Relaxed structures from a DFT study of one impact of a neutral 25 eV Ar atom on initially bare W(110), after adding 14.2 F per nm²; incident along the normal, aimed at a point 0.1 Å from the highest W atom, on a line that passes 1.27 Å from F 1.6 Å above the top and 1.48 Å from F 1.6 Å above the top

They can include metastable forms, forms that only their symmetry keeps from distorting, and reference structures, such as a clean host or a free molecule. Many lattices were held, and may come from another functional. Learned potentials proposed many of the starting structures, and made any amorphous part.

A slab after an impact (24 F and 130 W atoms), relaxed in r2SCAN with the first 26 atoms held:
154
Lattice="-2.8595 13.4799 0 -11.9147 -8.0879 0 0 0 24.6" pbc="T T F"
W -10.008 -4.718 2
W -12.391 -3.37 2
W -7.149 -3.37 2
W -9.532 -2.022 2
W -4.289 -2.022 2
W -11.915 -0.674 2
W -6.672 -0.674 2
W -1.43 -0.674 2
W -9.055 0.674 2
W -3.813 0.674 2
W -11.438 2.022 2
W -6.196 2.022 2
W -0.953 2.022 2
W -13.821 3.37 2
W -8.578 3.37 2
W -3.336 3.37 2
W -10.962 4.718 2
W -5.719 4.718 2
W -13.344 6.066 2
W -8.102 6.066 2
W -2.86 6.066 2
W -10.485 7.414 2
W -5.243 7.414 2
W -7.625 8.762 2
W -2.383 8.762 2
W -4.766 10.11 2
W -11.911 -8.086 4.147
W -2.862 -1.344 4.139
W -12.867 1.345 4.145
W -2.389 1.352 4.145
W -12.386 4.042 4.144
W -11.914 6.741 4.145
W -6.67 6.74 4.144
W -3.81 8.082 4.149
W -6.196 9.438 4.138
W -3.329 10.782 4.147
W -11.44 -5.388 4.151
W -8.58 -4.04 4.151
W -10.965 -2.696 4.155
W -5.72 -2.694 4.156
W -8.102 -1.346 4.155
W -10.488 -0.004 4.156
W -5.245 0.001 4.156
W -7.627 1.348 4.154
W -10.01 2.691 4.157
W -4.771 2.695 4.155
W -7.149 4.043 4.15
W -1.91 4.044 4.152
W -9.533 5.39 4.155
W -4.292 5.388 4.155
W -1.432 6.737 4.151
W -9.057 8.087 4.152
W -9.998 -4.721 6.394
W -12.396 -3.359 6.401
W -7.154 -3.363 6.401
W -9.52 -2.03 6.404
W -4.293 -2.025 6.392
W -11.918 -0.668 6.402
W -6.674 -0.667 6.405
W -1.431 -0.666 6.362
W -9.041 0.661 6.41
W -3.815 0.676 6.392
W -11.441 2.025 6.4
W -6.195 2.022 6.408
W -0.956 2.037 6.385
W -13.799 3.357 6.389
W -8.569 3.356 6.406
W -3.331 3.369 6.4
W -10.968 4.723 6.396
W -5.723 4.721 6.398
W -13.329 6.06 6.391
W -8.098 6.052 6.394
W -2.85 6.057 6.402
W -10.495 7.422 6.397
W -5.247 7.415 6.382
W -2.367 8.749 6.398
W -7.629 8.751 6.39
W -4.765 10.112 6.36
W -11.451 -5.399 8.602
W -10.966 -2.693 8.615
W -5.728 -2.681 8.633
W -2.856 -1.345 8.584
W -10.493 -0.005 8.61
W -2.386 1.354 8.615
W -10.028 2.694 8.603
W -4.78 2.684 8.643
W -9.548 5.39 8.588
W -4.315 5.381 8.622
W -9.074 8.084 8.595
W -3.824 8.066 8.584
W -6.193 9.427 8.619
W -3.331 10.77 8.556
W -2.859 13.466 8.564
W -8.573 -4.07 8.674
W -13.331 -1.372 8.701
W -8.082 -1.369 8.682
W -5.237 -0.006 8.679
W -12.856 1.321 8.71
W -7.609 1.324 8.688
W -12.385 4.027 8.707
W -7.141 4.018 8.684
W -1.905 4.043 8.683
W -11.91 6.71 8.691
W -6.663 6.721 8.665
W -1.382 -0.719 10.662
W -9.105 0.709 10.749
W -0.863 1.918 10.73
W -8.616 3.421 10.746
W -8.151 6.089 10.729
W -7.626 8.841 10.692
W -2.448 8.767 10.749
W -4.717 10.093 10.703
W -10.043 -4.674 10.778
W -9.569 -1.985 10.77
W -4.176 -1.971 10.848
W -13.953 3.386 10.815
W -3.4 3.371 10.814
W -13.456 6.083 10.829
W -2.924 6.085 10.764
W -12.257 -3.464 10.924
W -7.06 -3.478 10.892
W -6.577 -0.787 10.931
W -3.717 0.676 10.862
W -11.289 1.946 10.942
W -10.813 4.645 10.944
W -10.336 7.303 10.924
W -5.146 7.371 10.922
W -11.763 -0.774 10.965
W -6.08 1.922 10.951
W -5.599 4.643 10.96
F -7.145 7.394 12.129
F -8.141 2.009 12.204
F -7.711 4.723 12.245
F -9.886 -6.071 12.317
F -9.253 -3.376 12.295
F -8.669 -0.669 12.257
F -13.665 1.975 12.3
F -13.212 4.679 12.327
F -2.601 4.706 12.28
F -2.133 7.374 12.269
F -3.347 2.068 12.444
F -0.709 3.142 12.428
F -4.845 8.831 12.438
F -7.269 10.101 12.369
F -7.266 -4.883 12.505
F -12.034 -2.176 12.536
F -6.725 -2.201 12.488
F -3.848 -0.666 12.49
F -6.21 0.51 12.508
F -11.612 0.559 12.529
F -5.78 3.229 12.531
F -11.189 3.264 12.516
F -5.234 5.946 12.534
F -10.703 5.953 12.527
